Calculated properties

optPBE-vdW run on AuCu₅In₂ in I4/mmm finished: formation energy = 0.03 eV per atom
r²SCAN run on MgIn₂Se₂S₂ in P1 finished: electron effective mass = 0.23 electron masses
GGA-PBEsol run on CdZn₄Se₂Te₃ in R3m, +2% uniaxial strain parallel to [1-100] finished: volume = 27.0 Å³ per atom
r²SCAN run on Mg3Zr2 in R-3m, +2% biaxial strain in the (0001) plane finished: lowest optical phonon at the zone centre (negative if imaginary) = 65.99 cm⁻¹
optB88-vdW run on L12 HfPt₃ in Pm-3m finished: lowest optical phonon at the zone centre (negative if imaginary) = 106.4 cm⁻¹
r²SCAN run on Mg2YNbO6 in R3 (remark: without LO-TO splitting) finished: highest zone-center phonon = 740 cm⁻¹
r2SCAN+D3(BJ) run on MgV2O2F8 in C2/m finished: volume = 13.9 Å³ per atom
HSE run on La₂O₂ClI in P4mm finished: computed band gap = 4.89 eV